DFT results

Formula & Symmetry & Case & Theory & Remark & Result \\
\hline
Ir$_7$Ga$_3$ & C2/m & at the lattice parameters of Co$_7$Ga$_3$ & HSE06 & doubtful: a control may not isolate what it is meant to, or may not be quite as described & electronic density of states near the Fermi level (within about 0.2 eV) 0.305 states/eV per atom \\
Ta$_3$MoW$_2$C$_3$ & P3m1 & - & r²SCAN & - & electronic density of states near the Fermi level (within about 0.2 eV) 0.309 states/eV per atom; shear modulus (VRH average) 162.1 GPa; VRH Young's modulus 410.7 GPa; elastic stiffness c11 517.8 GPa; elastic stiffness c12 164.7 GPa; elastic stiffness c13 186.1 GPa \\
Fe$_5$Co$_2$Pt & R3m & - & MVS & - & electronic density of states near the Fermi level (within about 0.2 eV) 0.649 states/eV per atom; spin polarisation of the electronic states near the Fermi level -60.49 %; maximum spin magnetic moment on a single atom 3.003 μ_B \\
MoPtCo & Cmmm & - & PBEsol & - & electronic density of states near the Fermi level (within about 0.2 eV) 1.141 states/eV per atom; shear modulus (VRH average) 128.1 GPa; VRH Young's modulus 334.3 GPa; Poisson's ratio from the Hill-averaged bulk and shear moduli 0.305; longitudinal sound velocity v$_l$ (polycrystalline) 5.620 km/s; S-wave velocity of the polycrystalline material 2.976 km/s \\
LiIn2BiSe2 & I-4m2 & - & r²SCAN & - & electronic density of states near the Fermi level (within about 0.2 eV) 0.103 states/eV per atom; shear modulus (VRH average) 15.23 GPa; VRH Young's modulus 39.69 GPa; elastic stiffness c11 66.79 GPa; elastic stiffness c12 18.54 GPa; elastic stiffness c13 26.73 GPa \\
PdGa$_2$F$_5$ & P4/mmm & - & OFR2 & - & electronic density of states near the Fermi level (within about 0.2 eV) 0.068 states/eV per atom \\
Zr5W2 & R-3m & - & PBEsol & doubtful: the cells may differ in a second way, such as a distortion that only some of them made, so their differences needn't come from the stated change & electronic density of states near the Fermi level (within about 0.2 eV) 1.397 states/eV per atom; shear modulus (VRH average) 35.81 GPa; VRH Young's modulus 97.55 GPa; elastic stiffness c11 169.9 GPa; elastic stiffness c12 93.95 GPa; elastic stiffness c13 87.46 GPa \\
HfTa2S2Se4 & P3m1 & - & LDA & - & electronic density of states near the Fermi level (within about 0.2 eV) 0.601 states/eV per atom \\